clean (-111) face of HfO<sub>2</sub> in the monoclinic phase, surface O atom (bonded to 2 Hf, and to C of the adsorbate; level with the adsorbate-free surface's top heavy atom) beside intact adsorbed HCOOH, 0.76 nm⁻² coverage | r²SCAN+rVV10 (remark: at best metastable, as a reacted form is lower) | smallest bond length d(O–Hf) 2.10 Å | maximum bond distance r<sub>max</sub>(O–Hf) 2.22 Å | length of the O-C bond to the adsorbed species 1.39 Å